[rev-vdW-DF2] Al(111) with one Al atom 2.4 Å below the surface replaced by W: height h of W above the top atoms of the bare surface = -2.42 Å, deviation of the tungsten atom from the regular lattice position = 0.04 Å, d_min(W–Al) = 2.79 Å, W Bader charge = -2.16 e, maximum host-atom displacement = 0.13 Å
[rev-vdW-DF2] W_Co in CoSi₂(110) (Co/Si-terminated, site depth 1.9 Å): height h of W above the top atoms of the bare surface = -1.20 Å, deviation of the tungsten atom from the regular lattice position = 0.74 Å, d_min(W–Si) = 2.47 Å, W Bader charge = -0.07 e, maximum host-atom displacement = 0.76 Å
[rev-vdW-DF2] W in place of one Pd atom in the top plane of the Pd(111) surface: height h of W above the top atoms of the bare surface = -0.28 Å, deviation of the tungsten atom from the regular lattice position = 0.28 Å, d_min(W–Pd) = 2.53 Å, W Bader charge = 1.11 e, maximum host-atom displacement = 0.10 Å